First-principles data

compound & space group & case & theory & remark & energy relative to the P2/m order [meV/atom] \\
\hline
La4BiAs2Te & Cmmm & - & PET-OMat-S (machine-learned potential) & - & 64.76 \\
Pb4SSe2Te & Imma & 46% unlike-species pairs, Imma ordering & GFN1-xTB (tight binding) & - & 0.000 \\
Ga3Sc5N8 & C222 & - & mBEEF & doubtful: it includes the strain energy of another functional's geometry & 9.384 \\
AgSn2InTe4 & Imma & Imma order with 46% unlike pairs & PET-OMAD-S (machine-learned potential) & - & 0.145 \\